formula & space group & system & functional & remark & result \\
\hline
ZrHf7Si8 & Pmmm & - & r2SCAN meta-GGA & - & longest Zr bond length in the first coordination shell 3.100 Å \\
spinel V2CuS4 & - & at 4.5 gigapascals & DFT-LDA & - & net spin moment 0.0 μB per atom \\
cubic BiRb3 & #225 & under uniaxial strain of +1.5% in the [111] direction & r2SCAN meta-GGA & - & atomic volume 46 Å3/atom \\
orthorhombic InCr2Sc6 & #71 & - & DFT (PBE) & - & largest single-site spin moment (m_max) 2.100 μ_B \\
BaSrIn2As2 & Pm & - & DFT (PBE) & doubtful: it includes the strain energy of another functional's geometry & enthalpy of formation -0.7 eV per atom \\
TaW2MoC4 & Amm2 & - & r2SCAN meta-GGA & - & density of states within about 0.2 eV of the Fermi energy 0.357 states/eV per atom \\
Mo6CaS8 & R-3 & - & DFT-LDA & - & atomic volume 17 Å3/atom \\
trigonal Cd2MgS2Se & #156 & (11-20) plane strained biaxially by -2.4%, remaining dimensions unchanged & MACE-MPA-0 (machine-learned potential) & - & lowest optical phonon frequency at Γ (imaginary shown as negative) 23.77 1/cm \\